According to DFT (r2SCAN), an In atom (bonded to 6 O at 2.05 to 2.42 Å) in low-density amorphous InGaZnO$_4$ (5.53 g/cm³) (pristine structure from quench run 5) (remark: such values missed their lab check, which had only other elements; a learned potential made the glass) has a quadrupole coupling C_Q of ¹¹⁵In of 171 MHz and a field-gradient asymmetry η of 0.82.